We ran r²SCAN on BeCdZn$_2$Se$_4$ (space group Pmm2, no. 25) (remark: without LO-TO splitting) and found that its highest zone-center phonon is 493 cm-1. We ran HSE06 on Ga$_7$P$_5$As$_2$ (space group R3m, no. 160) (on the lattice of In7P5As2) and found that its calculated smallest direct gap is 0.175 eV. We ran PET-OMAD-S (machine-learned potential) on Ba$_2$AgAuO$_4$ (space group C2/m, no. 12) (+2.25% shear strain between [100] and [001]) (remark: without LO-TO splitting) and found that its highest zone-center phonon is 551 cm-1. We ran r²SCAN+D3(BJ)-ATM on YGaAl$_2$N$_4$ (space group Pmm2, no. 25) (+3.6% uniaxial strain along [010], other dimensions held) and found that its static dielectric constant is 11.1. We ran PET-OMat-S (machine-learned potential) on Ca$_3$Fe$_2$CuO$_6$ (space group C2/m, no. 12) and found that its shear modulus (Hill average) is 50.48 GPa, its Young's modulus (Hill average) is 128.8 GPa, its highest zone-centre vibration of the computed cell is 569.9 cm⁻¹, its energy of mixing from CaCuO2 and CaFeO2 in the P4/mmm structure is 5.012 meV/atom, its Poisson's ratio (Hill average) is 0.276 and its longitudinal speed of sound in a polycrystal is 6.127 km/s. We ran r²SCAN+rVV10 on SnO (space group Pmn2$_1$, no. 31) (+2.25% shear strain between [100] and [010]) and found that its lowest optical phonon at the zone centre (negative if imaginary) is 103.1 cm⁻¹. We ran AM05 on Mo$_2$Co$_3$Ag (space group P$\bar{6}$m2, no. 187) (on the lattice of Mo2Co3Ni) (remark: doubtful: the cells may be in different spin or electronic states, so their differences needn't come from the stated change) and found that its spin polarisation near the Fermi level is -4.60 % and its largest spin moment on one atom is 0.585 μB. We ran LDA on AgIn$_2$PSe$_2$ (space group I$\bar{4}$m2, no. 119) (-1% biaxial strain in the (001) plane) and found that its calculated band gap is 0.00 eV. We ran PBEsol on Ta$_3$NbNi$_2$ (space group Amm2, no. 38) and found that its formation energy is -0.12 eV/atom. When Heusler Co2MnTi (space group Fm-3m) is calculated with PET-OMat-S (machine-learned potential), the volume is 12.5 Å³/atom. When Mg$_2$SnTe$_2$Se$_2$ (space group P2, no. 3) (at 6 GPa) is calculated with HSE06, the calculated smallest direct gap is 0.715 eV. When Au$_3$GeS$_4$ (space group I$\bar{4}$2m, no. 121) is calculated with SOGGA, the volume is 21.0 Å³/atom. We ran GFN1-xTB (tight binding) on SiGe3 (space group R3m) and found that its volume is 23.7 Å³/atom. When δ-Pd$_2$Al$_3$ (+2% biaxial strain in the (11-20) plane) is calculated with HSE06, the calculated band gap is 0.00 eV. When LiIrS$_2$ (space group R$\bar{3}$m, no. 166) is calculated with RPA@r²SCAN, the formation energy is -0.86 eV/atom. We ran r²SCAN-L on Sc$_2$S (space group P4/nmm, no. 129) (+0.75% biaxial strain in the (100) plane) and found that its volume is 20.5 Å³/atom.